First-principles data

Calculations on copper in an interstitial position (Cuᵢ) in zinc blende GaP in F-43m (defect charge of +1) with HSE yield a nearest-neighbor Cu–P distance (4 P atoms) of 2.40 Å, a harmonic copper–phosphorus stretch constant for the 4 closest phosphorus atoms of 2.5 eV/Å², a nearest-neighbor Cu–Ga distance (6 Ga atoms) of 2.79 Å and a harmonic copper–gallium stretch constant for the 6 closest gallium atoms of 1.1 eV/Å².